| Crystal | Space group | System | Theory | Remark | Result |
|---|---|---|---|---|---|
| CoPt3Ni3 | R3m | (11-20) surface, 6.6 Å film | LDA | - | DOS within ~0.2 eV of EF 1.633 states/eV per atom; electron spin polarization in an energy window around EF -54.09 %; maximum spin magnetic moment on a single atom 1.988 Bohr magnetons |
| In7AlAs8 | I-4m2, #119 | Zn-for-In substitution (site 2 of 2), sublattice concentration 1/14 | r²SCAN | doubtful | substitution energy E_sub 0.67 eV |
| Cd2HgSeTe2 | Cm, #8 | neutral Cd-on-Hg antisite defect, 36-atom supercell, elemental reference states | GGA-PBEsol | - | E_form -0.56 eV |
| Hf2WIrO8 | Cmm2, #35 | (010) surface plane, 10.2 Å thick film | GGA-PBEsol | - | surface formation energy 0.78 J m-2 |
| ScAg8Zn2 | - | thin (110)-oriented layer, ~8 Å thick, indexed on the ordered crystal's axes | HSE06 | - | DOS within ~0.2 eV of EF 0.360 states/eV per atom |
| BaPbZr2O6 | Fm-3m | - | SevenNet-l3i5 (machine-learned potential) | - | V/N 15.2 Å³ per atom |
| KCdBiCl6 | P312, #149 | (11-20) surface plane, 10.4 Å thick film | HSE06 | - | electron affinity χ 3.42 eV |
| ScZrZn2 | Cmcm, #63 | (010) surface plane, 9.3 Å thick film | r²SCAN+D3(BJ)-ATM | - | surface formation energy 1.80 J m-2 |
| VCoNi2Si5 | Imm2, #44 | (100) surface plane, 3.8 Å thick film | r²SCAN | - | valence band maximum below the vacuum level 4.58 eV |
| Cs2AuMnBr6 | I4/mmm, #139 | - | HSE06 | - | maximum spin magnetic moment on a single atom 4.122 Bohr magnetons |
| CaLaPd4Ga2 | P-6m2 | (11-20) surface, 4.4 Å film | GGA-PBEsol | - | surface formation energy 1.12 J m-2 |
| Sc3Pd2Al3Si | P-62m, #189 | - | HSE06 | doubtful: it includes the strain energy of another functional's geometry | enthalpy of formation -0.85 eV atom⁻¹ |
| TiV3Cr8 | P-4m2 | - | r²SCAN | - | V/N 12.5 Å³ per atom |
| YScZnIn | F-43m | neutral Y-on-Zn antisite, 32-atom cell, from the pure elements | GGA-PBEsol | - | E_form 1.19 eV |
| SnSeTe | Pnma | (010) surface, 6.0 Å film | WC | - | computed band gap 0.45 eV |
| YNi2Al2 | I4/mmm | - | GGA-PBEsol | - | elastic stiffness constant C33 160.5 GPa; elastic stiffness constant C44 55.85 GPa; Hill-averaged Poisson ratio 0.349; aggregate compressional wave velocity VP 5.633 km s⁻¹; shear sound speed (polycrystalline) 2.710 km s⁻¹; elastic-constant Debye temperature TD 360.7 K |